Task: estimate the DD-PBE0 on HSE06 geometries result for a magnesium atom occupying an aluminum lattice site next to a carbon atom occupying an oxygen lattice site (Mg_Al–C_O) in corundum (Al2O3) (charge -1, spin 1, about C1 symmetry) (remark: such values missed their lab check; not corrected for spin contamination; values under 150 MHz may be the supercell's).
Answer: spin-spin contribution to the zero-field splitting D 22306 MHz and magnitude of the spin-spin contribution to the fine-structure parameter E 131 MHz

Q: What does DD-PBE0 on HSE06 geometries give for a magnesium atom occupying a silicon lattice site next to a magnesium atom occupying a silicon lattice site (Mg_Si–Mg_Si) in 4H-SiC (4H polytype, charge -1, spin 3/2, on the hexagonal site of Si and the quasi-cubic site of Si, about C1 symmetry) (remark: such values missed their lab check; not corrected for spin contamination; values under 150 MHz may be the supercell's)?
A: The spin-spin contribution to the zero-field splitting D is 504 MHz and the magnitude of the spin-spin contribution to the fine-structure parameter E is 123 MHz.